crystal & space group & functional & net moment [μB per atom] \\
\hline
Mg5B2 & R-3m & r2SCAN meta-GGA & 0.0 \\